DFT results

Q: What does rev-vdW-DF2 give for adsorbed Ti(NH₃)Br₂ on N/Ti-terminated TiN(100)?
A: The nearest-neighbour Ti_ads–N_surf distance is 1.94 Å, the shortest bond from adsorbate Ti to surface Ti is 2.76 Å, the nearest-neighbour Br_ads–Ti_surf distance is 2.78 Å, the d(Ti–Br) in the adsorbate is 2.50 Å, the d(Ti–N) in the adsorbate is 2.26 Å and the d_max(N-H) within the adsorbate is 1.03 Å.